When GaSb (110) covered by AcH2 (110) is calculated with r2SCAN+rVV10, the minimum atom–atom distance between film and substrate is 2.97 angstrom and the interface dipole barrier is -2.31 eV.
We ran r2SCAN+rVV10 with HSE06 band edges on a film of Au (100) on YNiBi (100) (remark: this method failed a lab check: a barrier's change between two metals on one substrate) and found that its n-type Schottky barrier is 0.217 eV and its p-type Schottky barrier is 0.00204 eV.
When GaSb (110) covered by Dy2O3 (110) is calculated with r2SCAN+rVV10, the W_sep is 0.579 J/m2, the minimum atom–atom distance between film and substrate is 1.88 angstrom and the interface dipole barrier is -1.32 eV.
We ran r2SCAN+rVV10 with HSE06 band edges on AlN (10-10) deposited on NaF (100) and found that its valence-band offset (AlN minus NaF) is 4.72 eV and its conduction-band offset (AlN minus NaF) is 1.53 eV.
We ran r2SCAN+rVV10 on PdHg (110) covered by hexagonal Co (0001) and found that its W_sep is 2.80 J/m2, its minimum atom–atom distance between film and substrate is 2.56 angstrom and its contact potential Vc is 0.458 eV.
We ran r2SCAN+rVV10 on the Au (111)/ZrO2 (101) (tetragonal zirconia structure) interface (remark: this method failed a lab check: a work of adhesion's change between two substrates) and found that its W_sep is 0.630 J/m2 and its work of adhesion (capped at twice the metal surface energy) is 0.626 J/m2.
We ran r2SCAN+rVV10 with HSE06 band edges on a bilayer with LaOBr on top of MoSi2N4 and found that its conduction-band offset (LaOBr minus MoSi2N4) is 1.21 eV.
We ran r2SCAN with HSE06 band edges on Hf3In on top of a-HfO2 (remark: a learned potential made the glass; doubtful) and found that its p-type Schottky barrier is 4.29 eV.
We ran HSE06 with r2SCAN's spin-orbit shift on Mo0.25W0.75Se2 on MoSe2 and found that its calculated band gap Eg of MoSe2 is 1.79 eV and its calculated band gap Eg of Mo0.25W0.75Se2 is 1.74 eV.
We ran r2SCAN+rVV10 with HSE06 band edges on NiFe2O4 (100) [spinel (110)] deposited on BaSnO3 (110) and found that its valence-band offset (NiFe2O4 minus BaSnO3) is 1.37 eV and its conduction-band offset (NiFe2O4 minus BaSnO3) is 1.30 eV.
When C2/c MgGeO3(010) on F-43m ZnSe(110) is calculated with r2SCAN+rVV10, the W_sep is 0.501 J/m2, the minimum atom–atom distance between film and substrate is 2.06 angstrom and the interface dipole barrier is -0.535 eV.
We ran r2SCAN+rVV10 with HSE06 band edges on K2HgO2 (001) deposited on SrMoO4 (001) and found that its valence-band offset (K2HgO2 minus SrMoO4) is 2.11 eV and its conduction-band offset (K2HgO2 minus SrMoO4) is 0.218 eV.
We ran r2SCAN+rVV10 with HSE06 band edges on Pnna BiTaO4(010) on P21 HfZrO4(10-2) [ferroelectric hafnia (210)] and found that its valence-band offset (BiTaO4 minus HfZrO4) is 0.386 eV and its conduction-band offset (BiTaO4 minus HfZrO4) is -1.12 eV.
We ran r2SCAN on B19 IrW and found that its incompressibility is 359 GPa.
When LaLuO3 (111) covered by Cu (110) is calculated with r2SCAN+rVV10, the minimum atom–atom distance between film and substrate is 1.93 angstrom and the interface dipole barrier is 2.20 eV.
We ran r2SCAN+rVV10 on Al4CO4 (010) covered by HfSiO4 (110) and found that its W_sep is 1.13 J/m2, its minimum atom–atom distance between film and substrate is 1.86 angstrom and its interface dipole barrier is 0.757 eV.
We ran r2SCAN+rVV10 with HSE06 band edges on RuGa2 (001) deposited on InP (111)A, lattice match 2 and found that its valence-band offset (RuGa2 minus InP) is 0.996 eV and its conduction-band offset (RuGa2 minus InP) is 0.204 eV.
We ran r2SCAN+rVV10 with HSE06 band edges on ZnWO4 (010) deposited on SrWO4 (101) and found that its valence-band offset (ZnWO4 minus SrWO4) is -0.287 eV and its conduction-band offset (ZnWO4 minus SrWO4) is -1.89 eV.
We ran r2SCAN+rVV10 on TiPtGe (110) covered by B6P (10-11) and found that its W_sep is 2.90 J/m2, its minimum atom–atom distance between film and substrate is 2.20 angstrom and its interface dipole barrier is 0.989 eV.
When a film of TiTe2 (0001) on NaI (100) is calculated with r2SCAN+rVV10 with HSE06 band edges (remark: this method failed a lab check: a barrier's change between two metals on one substrate), the n-type Schottky barrier is 3.25 eV and the p-type Schottky barrier is 1.21 eV.
We ran r2SCAN+rVV10 on orthorhombic BaTiO3 (010) covered by Bi (0001) and found that its minimum atom–atom distance between film and substrate is 3.03 angstrom and its interface dipole barrier is 0.180 eV.
When C2/c ZrMo2O8(001) on F-43m GaAs(110) is calculated with r2SCAN+rVV10 with HSE06 band edges, the valence-band offset (ZrMo2O8 minus GaAs) is -3.87 eV and the conduction-band offset (ZrMo2O8 minus GaAs) is -0.843 eV.
We ran r2SCAN+rVV10 on HoN (100) covered by TiGa3 (001) and found that its minimum atom–atom distance between film and substrate is 1.94 angstrom and its interface dipole barrier is 1.45 eV.
When Im-3m V(100) on I-42d MgSiAs2(001) is calculated with r2SCAN+rVV10 (remark: this method failed a lab check: work of separation), the W_sep is 3.18 J/m2.